K2MnS2 (Ibam), lattice fixed to that of Rb2MnS2 by GGA-PBE => total magnetic moment per atom 1.00 Bohr magnetons per atom
CoNi5Cu2Al8 (Cmmm) by PET-OMat-S (machine-learned potential) => bulk modulus 150 GPa
TlSbZr2O6 (Amm2) by GGA-PBE (remark: doubtful: it includes the strain energy of another functional's geometry) => ΔEf -2.33 eV atom⁻¹
K2PbCuCl6 (Fm-3m) by GGA-PBEsol (remark: doubtful) => mean density of states in a window of roughly ±0.2 eV centred on EF 0.166 states/eV per atom